Formula	Symmetry	Case	Method	Remark	Result
HfZrS3Te	P-3m1, No. 164	substitutional Cl on the S site (site 3 of 3), 1 in every 18 substituted	r²SCAN+D3(BJ)	-	lattice constant a 3.714 Å; lattice constant c 24.59 Å; mean distance from the doped site to its 3 nearest neighbours 2.694 Å; change in volume per atom -0.171 %
Y3Al2	P4/mbm, No. 127	-	r2SCAN	-	lattice constant a 7.959 Å; lattice constant c 4.237 Å
FeMnAl2	P4/mmm, No. 123	substitutional Zn on the Fe site, 1 in every 8 substituted	r2SCAN	doubtful	lattice constant a 2.926 Å; lattice constant c 6.134 Å; mean distance from the doped site to its 8 nearest neighbours 2.608 Å; change in volume per atom 5.442 %
WSnS4	Cm, No. 8	substitutional Nb on the W site, 1 in every 6 substituted	r²SCAN+rVV10	-	lattice constant a 12.12 Å; lattice constant b 3.385 Å; lattice constant c 6.245 Å; mean distance from the doped site to its 6 nearest neighbours 2.495 Å; change in volume per atom 0.475 %